Simulation summary

When cubic In3GaP4 (P-43m, no. 215) is calculated with r2SCAN, the high-frequency dielectric constant ε_∞ (r2SCAN) is 9.72.

When monoclinic GaAl3N4 (Pm, no. 6) is calculated with r2SCAN, the high-frequency dielectric constant ε_∞ (r2SCAN) is 4.47.

When CuBSeS (Cc) is calculated with r2SCAN, the high-frequency dielectric constant ε_∞ (r2SCAN) is 8.36.

When CdTe is calculated with r2SCAN, the high-frequency dielectric constant ε_∞ (r2SCAN) is 7.47. Experiment gives it an electronic permittivity of 7.2 (zincblende, 300 K).